DFT results

When Hg12Cd11TiO24 in No. 12 is calculated with HSE06 hybrid DFT, the calculated electronic band gap is 0.00 eV. When PbHg7Zn24S32 in No. 8 is calculated with HSEsol, the calculated electronic band gap is 1.91 eV.